Formula, Case, Method, Remark, Result
zinc blende AlN co-doped with 8.33% Mg and 8.33% Ti on the cation sites, "zero external stress, random alloy modelled by one Al40Mg4Ti4N48 SQS", r2SCAN+rVV10, -, effective coordination number around Al 4.0; mean bond distance of Al to its bonded neighbours 1.894 Å; effective coordination number around Ti 4.0; mean bond distance of Ti to its bonded neighbours 1.916 Å; effective coordination number around Mg 4.0; mean bond distance of Mg to its bonded neighbours 2.041 Å
"Mg and Ti co-doped wurtzite AlN (8.33% and 8.33% of cation sites, respectively)", "(0001) film, +2% biaxial strain, one Al40Mg4Ti4N48 SQS", r2SCAN+rVV10, -, effective coordination number around Al 4.0; mean bond distance of Al to its bonded neighbours 1.908 Å; effective coordination number around Mg 4.0; mean bond distance of Mg to its bonded neighbours 2.068 Å; effective coordination number around Ti 3.9; mean bond distance of Ti to its bonded neighbours 1.939 Å
"B-doped wurtzite AlN with B on 25% of cation sites, confined to alternate (0001) planes", fully relaxed Al36B12N48 supercell, r2SCAN+rVV10, -, effective coordination number around Al 3.9; mean bond distance of Al to its bonded neighbours 1.870 Å; effective coordination number around B 3.5; mean bond distance of B to its bonded neighbours 1.604 Å; effective coordination number around N 3.3; mean bond distance of N to its bonded neighbours 1.760 Å
"AlN in the flat-layer P6_3/mmc-type hexagonal structure (planarity imposed), 8.33% of cation sites occupied by Sc", "epitaxial constraint: wurtzite-phase (0001), biaxial strain -2%, single quasirandom configuration, Al44Sc4N48", r2SCAN+rVV10, -, effective coordination number around Al 3.2; mean bond distance of Al to its bonded neighbours 1.777 Å; effective coordination number around Sc 4.0; mean bond distance of Sc to its bonded neighbours 1.978 Å; effective coordination number around N 3.2; mean bond distance of N to its bonded neighbours 1.786 Å
"charge-compensated Al-doped HfO2, space group Pbcn (No. 60), 6.25% cation-site doping, 1.56% of O sites vacant", "coherent with the (001) plane of the polar phase at -3% biaxial strain, in its own most stable orientation, one SQS supercell (Hf30Al2O63)", r2SCAN+rVV10, -, effective coordination number around Al 5.3; mean bond distance of Al to its bonded neighbours 1.892 Å; effective coordination number around Hf 5.7; mean bond distance of Hf to its bonded neighbours 2.065 Å; effective coordination number around O 2.9; mean bond distance of O to its bonded neighbours 2.052 Å
"monoclinic (P21/c) HfO2 with Al on 12.5% of the cation sites and compensating vacancies on 3.12% of the O sites, with the dopants filling adjacent cation planes in turn, normal to the polar phase's c axis", "stress-free, Hf28Al4O62 cell", r2SCAN+rVV10, -, effective coordination number around Al 4.8; mean bond distance of Al to its bonded neighbours 1.871 Å; effective coordination number around Hf 6.4; mean bond distance of Hf to its bonded neighbours 2.111 Å; effective coordination number around O 3.2; mean bond distance of O to its bonded neighbours 2.075 Å
LaAlO3 perovskite, "(110) film, 0% epitaxial strain, R-3c structure", r2SCAN+rVV10, not checked against measurements; its symmetry isn't settled, effective number of nearest neighbors around Al 6; maximum aluminum offset with respect to its site in the ideal structure 0.00 Å; maximum oxygen offset with respect to its site in the ideal structure 0.15 Å
rock salt Al0.75Sc0.25N with P on 8.33% of the anion sites, "stress-free, one quasi-random Al36Sc12P4N44 cell", r2SCAN+rVV10, -, effective coordination number around Al 5.0; mean bond distance of Al to its bonded neighbours 2.031 Å; effective coordination number around Sc 5.5; mean bond distance of Sc to its bonded neighbours 2.195 Å; effective coordination number around N 5.2; mean bond distance of N to its bonded neighbours 2.057 Å
"tetragonal P42/nmc ZrO2 with Al and V substituting 9.38% and 9.38% of the cations, respectively", "zero external stress, random alloy modelled by one Zr26Al3V3O64 SQS", r2SCAN+rVV10, "the tetragonal cell is distorted, and is tetragonal only on average", effective coordination number around Al 4.5; mean bond distance of Al to its bonded neighbours 1.864 Å; effective coordination number around Zr 6.3; mean bond distance of Zr to its bonded neighbours 2.130 Å; effective coordination number around V 4.4; mean bond distance of V to its bonded neighbours 1.798 Å
"Al-Ta co-doped Pbcn HfO2 (12.5 cat.% Al, 12.5 cat.% Ta)", "zero external stress, random alloy modelled by one Hf24Al4Ta4O64 SQS", r2SCAN+rVV10, -, effective coordination number around Al 5.6; mean bond distance of Al to its bonded neighbours 1.948 Å; effective coordination number around Hf 5.8; mean bond distance of Hf to its bonded neighbours 2.072 Å; effective coordination number around Ta 5.7; mean bond distance of Ta to its bonded neighbours 1.983 Å
antipolar o-ZrO2 (Pbca) with 6.25% Al cation substitution compensated by 1.56% vacancies on the O sublattice, "zero external stress, random alloy modelled by one Zr30Al2O63 SQS", r2SCAN+rVV10, -, effective coordination number around Al 4.8; mean bond distance of Al to its bonded neighbours 1.906 Å; effective coordination number around Zr 6.7; mean bond distance of Zr to its bonded neighbours 2.143 Å; effective coordination number around O 3.3; mean bond distance of O to its bonded neighbours 2.124 Å
nitrogen-deficient layered hexagonal Al0.67Sc0.33N (no buckling allowed) with Zn at a cation fraction of 6.25% compensated by vacancies at 2.08% of the nitrogen positions, "zero external stress, random alloy modelled by one Al29Sc16Zn3N47 SQS", r2SCAN+rVV10, -, effective coordination number around Al 4.5; mean bond distance of Al to its bonded neighbours 1.975 Å; effective coordination number around Sc 4.7; mean bond distance of Sc to its bonded neighbours 2.104 Å; effective coordination number around Zn 4.0; mean bond distance of Zn to its bonded neighbours 2.060 Å
layered hexagonal (held flat) Al0.75Sc0.25N with La on 16.7% of the cation sites, "clamped to the wurtzite phase's (0001) plane at +3% biaxial strain, one quasi-random Al28Sc12La8N48 cell", r2SCAN+rVV10, -, effective coordination number around Al 3.7; mean bond distance of Al to its bonded neighbours 1.919 Å; effective coordination number around La 4.3; mean bond distance of La to its bonded neighbours 2.349 Å; effective coordination number around Sc 4.3; mean bond distance of Sc to its bonded neighbours 2.104 Å
"Mg and V co-doped wurtzite AlN (25% and 12.5% of cation sites, respectively)", "zero external stress, random alloy modelled by one Al30Mg12V6N48 SQS", r2SCAN+rVV10, -, effective coordination number around Al 3.8; mean bond distance of Al to its bonded neighbours 1.890 Å; effective coordination number around V 3.9; mean bond distance of V to its bonded neighbours 1.821 Å; effective coordination number around Mg 3.9; mean bond distance of Mg to its bonded neighbours 2.029 Å
wurtzite-type AlN with indium substituted on 33.3% of the cation sites, "(0001) film, -2% biaxial strain, one Al32In16N48 SQS", r2SCAN+rVV10, -, effective coordination number around Al 4.0; mean bond distance of Al to its bonded neighbours 1.890 Å; effective coordination number around In 4.0; mean bond distance of In to its bonded neighbours 2.110 Å; effective coordination number around N 3.7; mean bond distance of N to its bonded neighbours 1.932 Å
"Zn and Ti co-doped wurtzite AlN (16.7% and 16.7% of cation sites, respectively)", "(0001) film, -1% biaxial strain, one Al32Zn8Ti8N48 SQS", r2SCAN+rVV10, -, effective coordination number around Al 3.9; mean bond distance of Al to its bonded neighbours 1.882 Å; effective coordination number around Zn 3.9; mean bond distance of Zn to its bonded neighbours 2.013 Å; effective coordination number around Ti 3.9; mean bond distance of Ti to its bonded neighbours 1.913 Å